Simulation summary

We ran vdW-DF2 on the (110) surface of BaPt2Sb2 in C2/m (9.5 Å film) and found that its density of states within about 0.2 eV of the Fermi level is 0.542 states/eV per atom.